Simulation summary

formula & system & functional & remark & result \\
\hline
transition state of the gas-phase reaction Ru(C6H6) + Si(OH)(NH2)3 → RuH(OSi(NH2)3)(C6H6) & singlet path; second reactant: a molecular model of a silanol on nitride; surface modeled: silicon nitride & ωB97X-D3(BJ) & another of the model's groups binds in the highest saddle, which may lie too low & H-O distance (breaking bond) 1.20 Å; H-O Mayer bond order (breaking bond) 0.46; Ru-H distance (forming bond) 1.71 Å; Ru-H Mayer bond order (forming bond) 0.50; Ru-O distance (forming bond) 2.24 Å; Ru-O Mayer bond order (forming bond) 0.30 \\
amorphous SiO$_{2}$ with 4.1 OH per 100 Å² of surface & reaction OH* + iPrOH → OiPr* + H2O (iPrOH = isopropanol), 1.45 nm² of surface per supercell & rev-vdW-DF2//r2SCAN+rVV10 & not checked against measurements; one patch of a glass that a learned potential made; the gaseous product is hardly bound there; the slab has a lower form & reaction energy (from the separated reactants to the adsorbed products) -0.14 eV \\
Ru (0001), bare & (benzene)(1,3-cyclohexadiene)ruthenium adsorbed on a full inhibitor layer of acetic acid (bound by AcOH → C2H3O2* + ½ H2; 7.6 per nm²), less one molecule per cell,, 1.57 nm² of surface per supercell & r2SCAN+rVV10 & - & shortest distance from the molecule's C to an inhibitor's H 2.62 Å; height of the precursor's Ru above the undisturbed layer's top heavy atom 3.6 Å; net Bader charge of the adsorbed molecule 0.01 e \\
hydroxylated α-Al$_{2}$O$_{3}$(0001) slab carrying 15.3 bridging OH groups per square nanometer of surface & C atom (in C10H24MoN3; bonded to 3 H and C; one of 6 alike) of the adsorbed product of the step O-H* + Mo(NtBu)2(NMe2)2 → O-Mo(NtBu)2(NMe2)* + HNMe2, 0.73 nm⁻² coverage & PBEsol ΔSCF on r2SCAN+rVV10 geometries & not checked against measurements; the product may have lower forms & core-level C 1s binding-energy shift (relative to C bonded to 3 H and C in gaseous Mo(NtBu)2(NMe2)2) -0.61 eV \\
amorphous HfO$_{2}$ with 6.7 OH per 100 Å² of surface & reaction [C6H5N]H* + Hf(NMe2)4 → [C6H5N]Hf(NMe2)3* + HNMe2 (Hf(NMe2)4 = tetrakis(dimethylamido)hafnium) at a full inhibitor layer of aniline (bound by aniline + OH* → C6H6N* + H2O; 4.2 per nm²), surface cell area 1.19 nm², p = 10 Pa & transition-state theory on rev-vdW-DF2//r2SCAN+rVV10 & not checked against measurements; a higher saddle may lie on the way; an unconfirmed saddle; one patch of a glass that a learned potential made; with estimated vibrations & Arrhenius activation energy of the reaction from the adsorbed state (250 °C) 1.77 eV; log10 of the rate constant of the reaction from the adsorbed state in s⁻¹ (250 °C) -8.0; log10 of the reaction probability per collision (250 °C) -22.1 \\
amorphous Si$_{3}$N$_{4}$ surface with 4.3 NH$_{2}$ and 4.3 NH groups per nm² & Ta atom (bonded to 5 Cl, and to N of the surface) of intact adsorbed TaCl5, 0.86 nm⁻² coverage & PBEsol ΔSCF on r2SCAN+rVV10 geometries & its lab check passed, but had no case like this; one small patch, and a learned potential made the glass; the surface is metastable, as it has a lower form; its calibration, in a metal, may not carry over; a bond of the surface opens; less sure, as electrons probably drifted into a level that the hole pulls down; less sure for a transition metal in a compound & core-level Ta 4f7/2 binding energy (from the vacuum level of the adsorbate-free surface, calibrated to one measured line) 29.78 eV \\
Mo((CH3)3CN)2(N(CH3)2)2(NH) adsorbed on Mo/N-terminated β-Mo2N(001) & - & rev-vdW-DF2 & this method missed its lab check & formation energy (against Mo(s), CH4(g), NH3(g) and H2(g)) 5.65 eV \\
N in place of one Ta atom 3.7 Å below the N-terminated ε-TaN(10-11) surface & N displaced from the lattice site after relaxation & BEEF-vdW on rescaled rev-vdW-DF2 geometries & the same calculation in rev-vdW-DF2 missed its lab check on pure metals; metastable, as a structure with a displaced host atom lies over 1 eV lower & substitution energy (N taken from gaseous NH3 minus 3/2 H2, Ta returned to solid Ta) 6.52 eV \\
non-polar Pbcn phase of Hf$_{0.5}$Zr$_{0.5}$O$_{2}$ with 6.25% of the cations replaced by Al and 6.25% by Ta & cell and ions relaxed to zero stress, single Hf$_{14}$Zr$_{14}$Al$_{2}$Ta$_{2}$O$_{64}$ SQS cell & HSE06 on r2SCAN+rVV10 geometries & not checked against measurements & highest filled level relative to the polar Pca21 phase's (aligned at the anions) -0.30 eV; lowest empty level relative to the polar Pca21 phase's (aligned at the anions) 0.03 eV \\
gaseous Mo(CO)5(PF3) & name: pentacarbonyl(trifluorophosphine)molybdenum & ωB97X-D3(BJ) & - & Mo-C distance (center to ligand) 2.054 Å; Mo-P distance 2.339 Å; smallest C-Mo-C angle 90 degrees; largest C-Mo-C angle 180 degrees; smallest C-Mo-P angle 89 degrees; largest C-Mo-P angle 179 degrees \\
tetragonal (P42/nmc) ZrO2 with Ge on 6.25% of the cation sites and uncompensated vacancies on 3.12% of the O sites & stress-free, one quasi-random Zr30Ge2O62 cell & r2SCAN+rVV10 & not checked against measurements & Hill bulk modulus 177 GPa; Hill shear modulus 43 GPa \\
Al(CH3)2F adsorbed on Al-terminated γ-TiAl(110) & - & RPBE//rev-vdW-DF2 & the same calculation in rev-vdW-DF2 missed its lab check & adsorption energy (negative if bound) -0.68 eV; formation energy (against Al(s), CH4(g), HF(g) and H2(g)) -0.64 eV \\